DFT results

| Crystal | Space group | Theory | Splitting of the top two valence bands [eV] |
|---|---|---|---|
| In$_3$ZnAsTe$_4$ | No. 1 | r2SCAN+rVV10 | 0.01 |